[transition-state theory on r²SCAN+rVV10] amorphous SiO₂ with a surface OH density of 4.1 nm⁻², reaction O-SiH2Me* + H2O → O-SiHMe(OH)* + H2 (co-reactant's ligand exchange; following O-H* + SiH3Me → O-SiH2Me* + H2; the grafted Si is bonded to one O of the surface), cell area 1.45 nm² (remark: this method missed its lab check on barriers; one patch of a glass that a learned potential made): log10 of the rate constant of crossing the barrier in s⁻¹ (from the adsorbed state, 300 °C) = 1.3, log10 of the rate constant of crossing the barrier in s⁻¹ (from the adsorbed state, 400 °C) = 2.6